Within r²SCAN, AgTaP2O6(P2O7) (P212121) is found to have an electric field gradient V_zz at Ag of -3.87 ×10²¹ V/m², a η_Q(Ag) of 0.52, an electric field gradient V_zz at Ta of -5.28 ×10²¹ V/m², a η_Q(Ta) of 0.37, a magnitude of e²qQ/h at the Ta site of 405 MHz and a frequency of the uppermost Ta NQR line of 85.5 MHz.

Sn2TeSe6 (C2/m) was studied in r2SCAN+rVV10, where its conduction-band mass along the layers equals 0.32 m_0, its electron DOS mass m_de equals 0.72 m_0, its conduction-band effective DOS at room temperature equals 1.5e+19 cm⁻³, its gap to the next-higher conduction band equals 0.26 eV, its effective mass of a hole (m*_h) equals 0.55 m_0 and its intralayer hole effective mass equals 0.44 m_0.

Within r²SCAN, VPt₁₂In₃ (#123) is found to have a g(E_F) of 0.72 per eV per atom.

Within r²SCAN, PrRu₄P₁₂ (#204) is found to have a distance between nearest phosphorus atoms of 2.29 angstrom, a closest Ru–P contact distance of 2.36 angstrom and a closest Pr–P contact distance of 3.12 angstrom.